DFT results

Ti₃Mo₂ (space group R3̄m), biaxial ε∥ = -1%, (0001) plane / HISS / computed band gap: 0.00 eV
Zr₂TiS₃H₃I₃ (space group Cm), at the lattice parameters of Zr₂TiS₃H₃Br₃ / r²SCAN+D3(BJ)-ATM / computed band gap: 1.34 eV
Hf₄ZnSnC₂ (space group P6̄m2) / vdW-DF3-opt2 / computed band gap: 0.00 eV
ScSnSbTe₄ (space group R3m), +2% uniaxial strain parallel to [0001] / HSE / computed band gap: 0.70 eV
Sc2Te (space group P-3m1) / MS-PBEl / computed band gap: 0.00 eV
Ta₂VN₃ (space group Cm), at the lattice parameters of Ta₂NbN₃ / GGA-PBEsol / computed band gap: 0.00 eV
Zr₃Ga (space group Pm3̄n), at the lattice parameters of Ti₃Ga / SCAN / computed band gap: 0.00 eV
ordered ScSi₀.₅Ge₀.₅Se₃ (space group R3), biaxial ε∥ = -1.5%, (0001) plane / HSE06+D3(BJ) / computed band gap: 1.70 eV
Y₂In₂GaN₅ (space group R3̄m), biaxial ε∥ = -1.5%, (101̄0) plane / r²SCANh / computed band gap: 2.45 eV
Sn5PbSiO8 (space group Imm2) / HSE / computed band gap: 2.15 eV
HfCu₆Ga (space group P4/mmm) / GGA-PBEsol / computed band gap: 0.00 eV
ZrWSeTe3 (space group P3m1) / rev-vdW-DF2 / computed band gap: 0.00 eV
Sr₄PbTe₅ (space group I4/mmm) / r²SCAN / computed band gap: 1.72 eV
CdHg5S2Se4 (space group P1), +0.5% biaxial strain in the (001) plane / r²SCAN / computed band gap: 0.00 eV
ordered Al₁.₇₅In₀.₂₅O₃ (space group Pm) / r²SCAN0 / computed band gap: 5.64 eV
InAl₂N₃ (space group Imm2), biaxial ε∥ = +2.4%, (001) plane / revPBE0 / computed band gap: 3.68 eV
Ti4GeC2Sb (space group P-6m2) / HSE / computed band gap: 0.00 eV
SbNO (space group P4̄) / sX-LDA / computed band gap: 1.82 eV
W₃VC₄ (space group Pmm2) / HISS+SOC / computed band gap: 0.00 eV
LiScSn₂O₆ (space group R3), +1.2% uniaxial strain parallel to [0001] / GGA-PBEsol / computed band gap: 2.61 eV
SnH4 (space group C2/c) / DD-RSH-CAM / computed band gap: 8.36 eV
ordered Ru₃Zn₂Si₀.₅Ge₀.₅ (space group C2/m) / r²SCAN / computed band gap: 0.00 eV
vacancy-ordered double perovskite Rb₂SnBr₆, biaxial ε∥ = +2.25%, (001) plane / rSCAN / computed band gap: 1.61 eV
YAg₂GaSi (space group Cmcm) / HSEsol / computed band gap: 0.00 eV